Computed values

## CuIn5S8 (C2)
r2SCAN+rVV10 results
bulk modulus B$_{0}$: 38 GPa